DFT-PBE run on CdSn₂SeTe₂ (space group No. 156), phosphorus dopant on a selenium site (P_Se), 1 in 4 (remark: doubtful) finished: DOS near EF (about ±0.4 eV) = 0.250 states/eV per atom